| compound | symmetry | case | theory | remark | hole mass (harmonic mean over directions) [m_e] |
|---|---|---|---|---|---|
| MnBr$_2$ | C2/m, #12 | -0.8% biaxial strain in the (001) plane | r2SCAN+rVV10 | doubtful | 1.324 |